{"formula": "LaCu2", "sg": "No. 191", "xc": "r2SCAN meta-GGA", "remark": "metallic, and in good metals electrons carry most of the heat", "B/G": 4.22, "speed of longitudinal sound waves [km/s]": 3.65, "transverse acoustic velocity [km/s]": 1.55, "average sound velocity [km/s]": 1.75, "Debye temperature T_D [K]": 190, "lower limit of lattice thermal conductivity [W/(m K)]": 0.50}